Computed values

We ran one-shot HSE06 on r2SCAN+rVV10 orbitals and geometries on an unsupported (011) nanosheet comprising 8 cationic layers of orthorhombic Pca21-Hf$_{0.5}$Zr$_{0.5}$O$_2$ (polar axis c, Hf and Zr in alternate planes, with 2 × (O replaced by 2 F) on each face per 37 Å² cell) (remark: this method missed its lab check; the k-mesh can miss a band edge) and found that its ionisation energy (from the bulk band edge, polarization's positive face) is 9.57 eV and its ionisation energy (from the bulk band edge, polarization's negative face) is 11.23 eV.

When a free-standing (100) film of 7 cation layers cut from antipolar orthorhombic (Pbca) HfO2 (indexed on a 10.0 × 5.2 × 5.0 Å cell, bare) is calculated with r2SCAN+rVV10 (remark: the same calculation in HSE06 missed its lab check; the k-mesh can miss a band edge), the ionisation energy (from the bulk band edge, face with the higher vacuum level) is 7.95 eV and the ionisation energy (from the bulk band edge, face with the lower vacuum level) is 7.73 eV.

When an unsupported (101) nanosheet comprising 8 cationic layers of orthorhombic Pca21-ZrO$_2$ (polar axis c, with 1 × (O replaced by N on the positive face and O replaced by F on the negative face) per 37 Å² cell) is calculated with r2SCAN+rVV10 (remark: not checked against measurements; the k-mesh can miss a band edge), the ionisation energy (polarization's positive face) is 5.87 eV, the ionisation energy (polarization's negative face) is 6.80 eV, the electron affinity (polarization's positive face) is 2.33 eV, the electron affinity (polarization's negative face) is 3.25 eV and the calculated band gap (counting any surface states) is 3.54 eV.